Compound; System; Theory; Remark; Shortest Si-S distance (Si with 3 neighbors) [Å]; Longest Si-S distance (Si with 3 neighbors) [Å]
two-dimensional SiS monolayer with the SnS-type lattice; polar input structure, geometry optimized; r2SCAN+rVV10; "not checked against measurements; another form is lower than the polar one"; 2.28; 2.33